Simulation summary

substitutional nitrogen impurity (N_O) in an amorphous oxide of In and Zn in the atomic ratio 1:1, replacing O that had bonds to Zn (1.95 and 2.08 Å) and In (2.07 and 2.14 Å), n-type limit (E_F at CBM), ½N2 and ½O2 reservoirs by r²SCAN (remark: a learned potential made the glass; not checked against measurements, and a related check on crystals missed; a single hole may be bound too weakly; one site in one model) -> formation energy (charge 0) 4.81 eV
TiCpCl2 adsorbed on Si/Ti-terminated C54-TiSi2(131) (axes a < b < c) by rev-vdW-DF2 (remark: this method missed its lab check) -> formation energy (against Ti(s), CH4(g), HCl(g) and H2(g)) -1.15 eV